When rhombohedral Pt3Cu2 [R-3m] (under an applied pressure of 20 GPa) is calculated with HISS, the calculated electronic band gap is 0.00 eV. We ran DFT (LDA) on hexagonal MoS2 [P-6m2] and found that its optical transition energy (median) is 3.888 eV. We ran DFT-HSE06 on rhombohedral SrMg2Ta2O8 [R3m] and found that its cell volume per atom is 14.0 A^3/atom. When monoclinic C7H3BrN4 [P21] (under an applied pressure of 1.5 GPa) is calculated with r2SCAN+D3(BJ), the unit cell dimension a is 3.969 Å, the unit-cell edge length b is 6.535 Å, the cell length c is 13.15 Å, the calculated density is 2.188 g/cm^3, the mean nearest-neighbour (NN) spacing is 1.246 Å and the avg. 1NN shell distance (Br site) is 1.856 Å.